DFT results

[HSE06 on r2SCAN geometries] amorphous mixed oxide of indium, gallium and zinc in the atomic proportions 5:1:6, O atom (bonded to 3 In; 2.65 Å from the defect) at an O vacancy holding one H (charge -1; as H on metal; the missing O was bonded to 3 In and 1 Ga; nearest metals In at 2.2 Å, In at 2.6 Å, Ga at 2.7 Å, In at 2.8 Å and In at 3.3 Å) (remark: such values missed their lab check; a learned potential made the glass; it may ionize in a larger cell; metals trap two of the electrons, and in HSE06 such forms are almost never as stable as charge +1): quadrupole coupling C_Q of ¹⁷O = 4.79 MHz